Calculated properties

r²SCAN predicts that a sheet of Hg6TeS3Se2 (+2.4% biaxial strain in its plane) (remark: doubtful) has an ionization potential of 5.66 eV. r²SCAN+D3(BJ) gives H1 I2 Lu1 (P6$_3$/mmc) (under uniaxial strain of +1.6% in the [11$\bar{2}$0] direction) a strain-induced change in total energy of 1.469 meV atom⁻¹ and a stress along the uniaxial loading direction (positive for tension) of 1.246 GPa. r²SCAN+rVV10 predicts that Ge3C (Imm2) has a DOS near E$_F$ (about ±0.2 eV) of 0.063 states/eV per atom. PBEsol gives Re3 Ta1 Ti1 (Fmm2) ((001) plane strained biaxially by -2.4%) a DOS near E$_F$ (about ±0.2 eV) of 0.605 states/eV per atom, a strain-induced change in total energy of 27.94 meV atom⁻¹ and a direction-averaged in-plane stress σ$_{ip}$ (positive for tension) of -12.81 GPa. HSE06 gives Al1 Cu1 S2 (R3m) a computed band-gap energy of 0.88 eV. In the lab, Al1 Cu1 S2 (chalcopyrite, I-42d) shows a band gap of 3.5 eV (298 K). r²SCAN predicts that CuMn2Se4 (C2/m) has a magnetic moment per atom of 1.00 μ_B/atom. RPA@r²SCAN gives marcasite-type RuN$_2$ a heat of formation of 0.46 eV per atom. LDA gives Ag1 Al1 Cu1 Lu1 (F$\bar{4}$3m) an atomic volume of 16.4 Å^3/atom. HSE06 gives Cd7 Se6 Te1 (C2/m) a computed band-gap energy of 0.00 eV. LDA gives K2Au2ZrTe4 (C222) a median energy of optical transitions of 2.879 eV. r²SCAN gives Cd1 O6 Sc2 Sn1 (R3) an atomic volume of 12.4 Å^3/atom. PBEsol predicts that Ag5Sn2 (P-1) (+1.6% biaxial strain in the (010) plane) has an atomic volume of 18.9 Å^3/atom. r²SCAN gives Co1 La5 Sn1 (P4/mmm) ((001) plane strained biaxially by -3.6%) a reflectance at 589 nm of 59.78 %, a refractive index at a wavelength of 589 nm of 2.650, a k at 589 nm of 3.610, a refractive index at a wavelength of 193 nm of 0.874 and a k at 193 nm of 2.085. PBEsol predicts that BiGaTeO6 (P312) has a bulk modulus B of 145 GPa. HSE06 gives Cu8SnGe (P422) (+0.5% uniaxial strain along [110]) an atomic volume of 14.6 Å^3/atom. HSE06 predicts that CaAu4Sb2 (R-3m) (remark: doubtful: it includes the strain energy of another functional's geometry) has a heat of formation of -0.33 eV per atom.